Relaxed structures from a DFT study of Sb on W's site at the 1/2⟨111⟩ edge dislocation in W (Im-3m)

They can include metastable forms and reference structures, such as a clean host or a free molecule. Learned potentials proposed many of the starting structures, and made any amorphous part.

The defect in the dipole's cell (SbW608), relaxed in PBEsol with the first 430 atoms held:
609
Lattice="39.8148 0 0 0.4843 31.2347 -2.5757 0 0 7.7272" pbc="T T T"
W 19.298 15.622 -1.289
W 0.711 15.689 -1.291
W 3.355 15.82 -1.294
W 16.659 15.759 -1.286
W 6.01 15.929 -1.294
W 14.012 15.882 -1.284
W 8.679 15.984 -1.291
W 11.351 15.967 -1.287
W 0.592 20.234 -1.29
W 3.272 20.339 -1.292
W 16.762 20.297 -1.286
W 5.967 20.417 -1.292
W 11.377 20.444 -1.288
W 14.076 20.389 -1.286
W 8.672 20.455 -1.29
W 3.152 24.807 -1.289
W 16.925 24.777 -1.291
W 5.909 24.88 -1.291
W 8.663 24.918 -1.29
W 11.415 24.911 -1.289
W 14.168 24.861 -1.289
W 40.011 29.091 -1.287
W 3.028 29.21 -1.289
W 17.08 29.177 -1.29
W 5.849 29.31 -1.29
W 14.257 29.289 -1.29
W 8.653 29.368 -1.291
W 11.45 29.361 -1.29
W 5.374 9.097 -0.057
W 7.901 9.272 -0.063
W 0.574 0.068 -0.001
W 17.627 0.074 -0.002
W 3.426 0.197 -0.001
W 14.772 0.211 -0.003
W 6.273 0.311 -0.003
W 11.928 0.324 0
W 9.102 0.365 -0.002
W 26.237 4.12 -0.001
W 29.012 4.095 0
W 31.789 4.123 0.001
W 23.455 4.192 0
W 34.573 4.195 0
W 20.657 4.295 0.002
W 37.372 4.295 -0.003
W 0.37 4.408 -0.006
W 17.84 4.415 0.005
W 3.21 4.536 -0.01
W 14.991 4.553 0.006
W 6.105 4.687 -0.01
W 12.079 4.715 -0.001
W 9.093 4.819 0
W 23.569 8.638 -0.002
W 26.292 8.576 -0.002
W 29.019 8.553 -0.001
W 31.748 8.574 0.001
W 34.474 8.634 0.002
W 20.855 8.729 0.001
W 37.193 8.722 -0.002
W 18.154 8.838 0.008
W 39.901 8.827 -0.008
W 2.76 8.949 -0.023
W 15.489 8.968 0.026
W 10.375 9.293 0.041
W 29.024 13.022 -0.001
W 31.713 13.048 0.002
W 23.664 13.137 -0.005
W 26.338 13.055 -0.004
W 34.39 13.124 0.003
W 37.052 13.234 0.002
W 21.007 13.252 -0.003
W 18.364 13.384 -0.001
W 39.701 13.363 0
W 2.523 13.502 -0.004
W 15.731 13.528 0.002
W 5.157 13.643 -0.005
W 7.801 13.742 -0.004
W 13.098 13.666 0.002
W 10.452 13.753 0
W 18.472 17.949 0.001
W 39.592 17.923 -0.003
W 2.43 18.047 -0.005
W 5.097 18.148 -0.005
W 15.82 18.071 0.002
W 7.779 18.21 -0.003
W 10.468 18.217 0
W 13.151 18.166 0.002
W 18.644 22.481 -0.005
W 2.308 22.552 -0.002
W 5.031 22.632 -0.004
W 15.933 22.578 -0.001
W 7.758 22.681 -0.003
W 10.486 22.687 -0.001
W 13.212 22.651 0
W 18.875 26.91 -0.005
W 2.158 26.983 0
W 16.072 27.02 -0.002
W 4.952 27.076 -0.002
W 7.733 27.134 -0.003
W 10.508 27.145 -0.002
W 13.285 27.104 -0.001
W 38.972 31.217 -0.001
W 12.895 9.13 0.063
W 7.845 6.914 1.249
W 22.458 2.027 1.288
W 36.509 2.071 1.286
W 19.623 2.152 1.289
W 39.346 2.193 1.285
W 2.385 2.325 1.284
W 16.77 2.29 1.288
W 13.895 2.44 1.286
W 5.261 2.468 1.286
W 8.141 2.579 1.282
W 11.014 2.568 1.288
W 28.098 6.325 1.287
W 30.85 6.332 1.288
W 22.591 6.436 1.289
W 25.346 6.362 1.287
W 33.605 6.383 1.288
W 19.829 6.534 1.292
W 36.365 6.465 1.286
W 17.058 6.646 1.3
W 39.13 6.564 1.281
W 2.091 6.674 1.271
W 4.908 6.789 1.259
W 14.248 6.765 1.31
W 11.331 6.902 1.325
W 25.418 10.831 1.284
W 28.12 10.79 1.286
W 30.826 10.796 1.288
W 33.528 10.847 1.29
W 22.728 10.913 1.284
W 36.219 10.936 1.29
W 20.054 11.022 1.287
W 38.894 11.047 1.287
W 17.401 11.149 1.293
W 1.731 11.175 1.279
W 4.355 11.326 1.27
W 14.775 11.3 1.302
W 6.958 11.479 1.267
W 9.565 11.543 1.288
W 12.173 11.461 1.306
W 22.818 15.442 1.283
W 36.124 15.464 1.291
W 20.178 15.576 1.285
W 38.766 15.598 1.287
W 1.592 15.734 1.284
W 17.539 15.714 1.289
W 14.896 15.844 1.292
W 4.239 15.86 1.281
W 12.24 15.945 1.29
W 6.899 15.955 1.283
W 9.57 15.986 1.287
W 1.483 20.271 1.284
W 17.653 20.261 1.288
W 4.169 20.369 1.283
W 6.868 20.435 1.285
W 12.278 20.431 1.289
W 14.973 20.361 1.29
W 9.574 20.457 1.287
W 1.309 24.746 1.289
W 17.845 24.745 1.283
W 4.072 24.835 1.286
W 15.086 24.836 1.286
W 6.828 24.898 1.285
W 9.58 24.921 1.286
W 12.332 24.899 1.287
W 1.141 29.131 1.288
W 18.025 29.135 1.285
W 3.97 29.246 1.286
W 6.786 29.336 1.285
W 12.383 29.343 1.285
W 15.196 29.255 1.286
W 9.586 29.374 1.285
W 3.644 8.994 2.544
W 6.228 9.16 2.504
W 8.746 9.3 2.54
W 18.579 0.028 2.575
W 1.525 0.112 2.575
W 4.377 0.238 2.574
W 15.724 0.166 2.573
W 7.218 0.338 2.571
W 12.874 0.291 2.574
W 10.042 0.362 2.574
W 27.163 4.106 2.575
W 29.937 4.099 2.576
W 32.716 4.143 2.576
W 24.384 4.164 2.575
W 35.505 4.226 2.575
W 21.591 4.258 2.577
W 38.308 4.331 2.572
W 1.313 4.449 2.568
W 18.781 4.373 2.579
W 15.946 4.505 2.583
W 4.167 4.583 2.566
W 7.089 4.737 2.574
W 13.058 4.661 2.581
W 10.076 4.81 2.566
W 24.476 8.614 2.573
W 27.2 8.563 2.574
W 29.928 8.555 2.576
W 32.656 8.59 2.577
W 21.758 8.696 2.575
W 35.381 8.661 2.577
W 19.052 8.8 2.581
W 38.098 8.755 2.572
W 0.982 8.865 2.564
W 16.375 8.921 2.593
W 13.754 9.07 2.625
W 11.222 9.255 2.642
W 27.232 13.038 2.573
W 29.921 13.024 2.576
W 24.554 13.105 2.571
W 32.607 13.068 2.578
W 21.891 13.211 2.572
W 35.28 13.158 2.579
W 19.244 13.339 2.574
W 37.936 13.276 2.577
W 0.766 13.408 2.574
W 16.608 13.479 2.577
W 3.401 13.55 2.571
W 13.976 13.623 2.578
W 6.037 13.683 2.571
W 11.336 13.732 2.577
W 8.685 13.758 2.573
W 19.353 17.905 2.576
W 0.66 17.966 2.572
W 16.705 18.033 2.577
W 3.317 18.084 2.57
W 14.043 18.138 2.578
W 5.99 18.174 2.571
W 8.675 18.219 2.573
W 11.364 18.205 2.576
W 0.498 22.487 2.577
W 16.838 22.548 2.574
W 3.215 22.581 2.572
W 14.12 22.63 2.576
W 5.939 22.653 2.572
W 8.667 22.688 2.573
W 11.395 22.68 2.575
W 3.09 27.016 2.574
W 17.005 26.986 2.572
W 5.88 27.1 2.573
W 8.658 27.144 2.573
W 11.433 27.137 2.574
W 14.212 27.08 2.574
W 20.015 31.216 2.575
W 3.022 6.712 3.841
W 5.87 6.835 3.829
W 5.223 11.382 3.842
W 7.826 11.514 3.846
W 20.57 2.109 3.864
W 37.454 2.111 3.861
W 0.48 2.236 3.86
W 17.724 2.243 3.864
W 3.342 2.372 3.86
W 14.856 2.39 3.862
W 6.223 2.512 3.862
W 11.973 2.532 3.86
W 9.099 2.584 3.859
W 26.263 6.345 3.862
W 29.015 6.322 3.863
W 31.768 6.345 3.864
W 23.51 6.408 3.863
W 34.524 6.407 3.863
W 20.75 6.499 3.866
W 37.286 6.497 3.86
W 0.238 6.599 3.854
W 17.984 6.607 3.872
W 15.193 6.724 3.884
W 8.96 6.919 3.85
W 12.319 6.864 3.899
W 26.318 10.813 3.861
W 29.022 10.786 3.862
W 31.728 10.808 3.864
W 23.624 10.882 3.859
W 34.427 10.874 3.866
W 20.943 10.983 3.861
W 37.113 10.971 3.865
W 18.283 11.105 3.866
W 39.78 11.088 3.86
W 2.609 11.222 3.852
W 15.648 11.246 3.874
W 13.041 11.413 3.883
W 10.437 11.53 3.874
W 21.058 15.53 3.86
W 37.005 15.508 3.865
W 39.646 15.643 3.862
W 18.419 15.668 3.863
W 2.473 15.778 3.858
W 15.778 15.802 3.867
W 5.124 15.897 3.857
W 13.127 15.916 3.867
W 7.788 15.974 3.86
W 10.46 15.981 3.864
W 18.542 20.222 3.863
W 2.377 20.306 3.859
W 15.868 20.331 3.865
W 5.068 20.395 3.859
W 7.77 20.447 3.861
W 13.178 20.412 3.865
W 10.476 20.453 3.863
W 2.231 24.778 3.863
W 16.005 24.808 3.861
W 4.99 24.859 3.861
W 7.746 24.911 3.861
W 10.498 24.919 3.862
W 13.25 24.882 3.862
W 18.971 29.092 3.86
W 2.086 29.171 3.863
W 16.137 29.217 3.861
W 4.91 29.28 3.861
W 13.319 29.319 3.861
W 7.72 29.356 3.861
W 10.518 29.371 3.861
W 16.676 0.12 5.149
W 5.325 0.277 5.149
W 13.822 0.253 5.149
W 8.161 0.356 5.148
W 36.438 4.259 5.149
W 39.246 4.369 5.146
W 2.259 4.491 5.142
W 5.133 4.634 5.141
W 11.078 4.768 5.137
W 25.384 8.593 5.149
W 39.001 8.79 5.146
W 1.873 8.905 5.135
W 4.513 9.043 5.108
W 7.064 9.223 5.073
W 28.128 13.027 5.149
W 25.445 13.078 5.147
W 22.777 13.173 5.147
W 20.125 13.295 5.148
W 1.645 13.455 5.149
W 4.278 13.598 5.146
W 6.918 13.717 5.147
W 38.711 17.879 5.149
W 1.544 18.008 5.147
W 4.206 18.118 5.146
W 6.884 18.195 5.147
W 17.742 22.515 5.148
W 4.122 22.608 5.147
W 6.848 22.669 5.148
W 17.939 26.949 5.147
W 6.806 27.119 5.148
W 9.583 27.148 5.149
W 15.141 27.052 5.149
W 39.438 0.025 5.15
W 2.475 0.155 5.151
W 10.984 0.347 5.151
W 25.311 4.14 5.151
W 28.088 4.098 5.151
W 30.863 4.108 5.152
W 22.524 4.224 5.152
W 33.644 4.167 5.151
W 19.72 4.334 5.154
W 16.896 4.459 5.158
W 14.028 4.606 5.156
W 8.095 4.783 5.159
W 28.11 8.556 5.15
W 30.838 8.562 5.152
W 33.565 8.611 5.153
W 22.663 8.666 5.15
W 36.287 8.69 5.151
W 19.952 8.763 5.154
W 17.263 8.878 5.163
W 14.616 9.017 5.187
W 12.057 9.2 5.225
W 9.556 9.3 5.156
W 30.817 13.033 5.152
W 33.499 13.094 5.154
W 36.167 13.195 5.154
W 38.819 13.319 5.152
W 17.486 13.431 5.151
W 14.854 13.577 5.154
W 12.218 13.703 5.154
W 9.568 13.762 5.15
W 20.233 17.86 5.15
W 17.589 17.992 5.153
W 14.932 18.106 5.154
W 9.572 18.221 5.15
W 12.259 18.189 5.153
W 1.403 22.52 5.151
W 15.027 22.606 5.151
W 9.577 22.69 5.15
W 12.304 22.668 5.151
W 1.223 26.947 5.152
W 4.022 27.047 5.15
W 12.358 27.123 5.15
W 20.968 31.17 5.151
W 35.567 2.032 6.438
W 21.515 2.067 6.44
W 18.675 2.197 6.44
W 38.399 2.151 6.436
W 1.431 2.28 6.436
W 15.814 2.339 6.439
W 4.301 2.42 6.437
W 12.933 2.49 6.436
W 7.182 2.55 6.436
W 10.057 2.582 6.439
W 27.181 6.332 6.438
W 29.933 6.325 6.439
W 24.428 6.383 6.439
W 32.686 6.362 6.44
W 35.444 6.435 6.438
W 21.671 6.467 6.441
W 38.208 6.53 6.435
W 1.163 6.636 6.426
W 18.907 6.569 6.446
W 3.961 6.749 6.413
W 6.849 6.882 6.393
W 27.219 10.799 6.437
W 29.924 10.788 6.439
W 32.629 10.825 6.441
W 21.835 10.947 6.436
W 24.52 10.855 6.435
W 35.324 10.903 6.442
W 38.005 11.008 6.439
W 0.849 11.131 6.433
W 19.167 11.063 6.44
W 16.523 11.196 6.447
W 3.483 11.273 6.424
W 6.089 11.435 6.417
W 8.694 11.537 6.429
W 21.938 15.485 6.435
W 37.886 15.553 6.44
W 16.128 6.685 6.456
W 13.293 6.811 6.466
W 10.273 6.922 6.451
W 13.906 11.357 6.457
W 11.304 11.501 6.455
W 29.906 19.7 -1.282
W 27.3 19.751 -1.304
W 32.516 19.8 -1.268
W 24.694 19.892 -1.304
W 22.073 20.046 -1.295
W 35.124 19.961 -1.278
W 37.753 20.109 -1.286
W 19.429 20.18 -1.289
W 28.149 24.29 -1.337
W 31.81 24.341 -1.262
W 25.258 24.436 -1.315
W 34.65 24.489 -1.274
W 22.449 24.558 -1.303
W 37.44 24.606 -1.276
W 0.391 24.713 -1.286
W 19.684 24.673 -1.296
W 28.529 28.654 -1.293
W 31.415 28.689 -1.291
W 25.65 28.762 -1.287
W 34.297 28.824 -1.288
W 22.768 28.914 -1.291
W 19.916 29.049 -1.291
W 37.165 28.964 -1.287
W 26.542 22.055 -0.053
W 26.38 17.542 -0.005
W 29.03 17.482 -0.001
W 31.682 17.52 0.002
W 34.321 17.638 0.002
W 23.743 17.667 -0.004
W 21.112 17.812 -0.001
W 36.955 17.782 0
W 29.055 21.946 -0.005
W 31.574 21.981 0.046
W 23.975 22.225 -0.029
W 34.112 22.184 0.032
W 36.737 22.333 0.012
W 21.329 22.365 -0.01
W 39.416 22.451 0.003
W 27.445 26.488 -0.003
W 30.539 26.495 -0.049
W 33.479 26.609 0.01
W 24.533 26.656 -0.012
W 21.688 26.788 -0.007
W 36.342 26.751 0.006
W 39.167 26.875 0.002
W 27.609 30.897 -0.001
W 30.432 30.882 0.001
W 24.767 30.998 0.002
W 33.267 30.963 -0.001
W 21.916 31.128 0.001
W 36.12 31.089 -0.002
W 25.277 1.927 1.288
W 28.079 1.872 1.289
W 30.874 1.887 1.288
W 33.684 1.962 1.288
W 25.469 15.328 1.283
W 28.136 15.262 1.285
W 30.808 15.267 1.29
W 33.473 15.343 1.292
W 28.165 19.716 1.27
W 30.78 19.722 1.307
W 25.557 19.829 1.268
W 33.389 19.842 1.306
W 22.948 19.996 1.277
W 35.999 20.011 1.296
W 20.313 20.137 1.285
W 38.636 20.151 1.288
Sb 29.501 24.34 1.282
W 26.175 24.377 1.256
W 32.792 24.385 1.319
W 23.385 24.52 1.268
W 35.581 24.528 1.305
W 20.602 24.637 1.279
W 38.365 24.644 1.294
W 26.602 28.728 1.286
W 29.489 28.652 1.289
W 32.378 28.733 1.29
W 23.724 28.866 1.286
W 35.256 28.872 1.288
W 20.865 29.004 1.285
W 38.116 29.007 1.289
W 27.372 21.973 2.531
W 24.838 22.171 2.541
W 27.262 17.512 2.573
W 29.914 17.484 2.576
W 24.622 17.623 2.572
W 32.563 17.553 2.58
W 35.201 17.684 2.578
W 21.989 17.764 2.574
W 37.834 17.831 2.575
W 29.888 21.948 2.589
W 32.405 22.065 2.628
W 34.976 22.237 2.601
W 22.217 22.321 2.561
W 19.542 22.442 2.57
W 37.625 22.376 2.583
W 28.438 26.488 2.625
W 31.53 26.494 2.581
W 25.495 26.602 2.565
W 22.632 26.745 2.567
W 34.441 26.663 2.586
W 37.286 26.794 2.58
W 19.808 26.872 2.57
W 40.104 26.912 2.577
W 28.551 30.88 2.574
W 31.374 30.9 2.577
W 25.718 30.958 2.577
W 34.218 31.003 2.574
W 22.866 31.085 2.576
W 37.07 31.131 2.574
W 26.429 19.788 3.844
W 27.158 24.334 3.836
W 24.316 24.481 3.848
W 21.526 24.599 3.849
W 26.212 1.903 3.864
W 29.01 1.869 3.864
W 31.809 1.906 3.863
W 23.399 1.993 3.863
W 34.623 1.996 3.864
W 26.357 15.3 3.858
W 29.026 15.257 3.862
W 31.698 15.285 3.866
W 23.701 15.401 3.858
W 34.358 15.379 3.869
W 29.039 19.698 3.859
W 31.645 19.759 3.88
W 23.822 19.946 3.852
W 34.252 19.907 3.879
W 21.195 20.093 3.859
W 36.875 20.062 3.869
W 39.521 20.193 3.862
W 30.827 24.293 3.911
W 33.709 24.444 3.889
W 36.517 24.567 3.876
W 18.763 24.709 3.859
W 39.284 24.679 3.868
W 27.564 28.684 3.867
W 30.45 28.657 3.87
W 24.683 28.818 3.862
W 33.329 28.768 3.862
W 36.212 28.92 3.865
W 21.816 28.96 3.861
W 39.064 29.05 3.865
W 28.144 17.491 5.149
W 25.5 17.581 5.148
W 22.867 17.718 5.148
W 28.229 21.947 5.107
W 25.702 22.115 5.107
W 23.102 22.276 5.132
W 20.438 22.403 5.143
W 26.469 26.547 5.145
W 23.582 26.702 5.143
W 20.747 26.831 5.145
W 32.322 30.931 5.149
W 35.168 31.044 5.149
W 30.799 17.497 5.153
W 33.444 17.594 5.153
W 36.077 17.735 5.153
W 30.715 21.955 5.202
W 33.244 22.128 5.193
W 35.85 22.289 5.168
W 38.518 22.414 5.157
W 29.488 26.392 5.152
W 32.505 26.554 5.158
W 35.392 26.708 5.158
W 38.228 26.835 5.155
W 26.662 30.928 5.154
W 29.491 30.871 5.151
W 23.818 31.039 5.153
W 38.023 31.175 5.15
W 27.146 1.884 6.44
W 29.941 1.873 6.439
W 32.744 1.93 6.439
W 24.337 1.959 6.439
W 27.245 15.277 6.436
W 29.917 15.259 6.439
W 32.586 15.312 6.444
W 24.584 15.363 6.433
W 35.242 15.419 6.443
